Simulation summary

| Compound | System | Functional | Distance from the Co atom to its nearest neighbour, C (charge +1) [Å] | Displacement of the Co atom from the lattice site (charge +1) [Å] | Distance from the Co atom to its nearest neighbour, C (charge 0) [Å] | Displacement of the Co atom from the lattice site (charge 0) [Å] | Distance from the Co atom to its nearest neighbour, C (charge -1) [Å] | Displacement of the Co atom from the lattice site (charge -1) [Å] |
|---|---|---|---|---|---|---|---|---|
| 4H-SiC | Co substituting for Si (Co_Si), at the 2b Wyckoff position with 4 C nearest neighbours, average distance 1.89 Å | HSE06 | 1.86 | 0.02 | 1.92 | 0.03 | 1.98 | 0.00 |